formula	space group	method	volume [Å³ per atom]
CdGaBiTe	R3m	MS-PBEl	34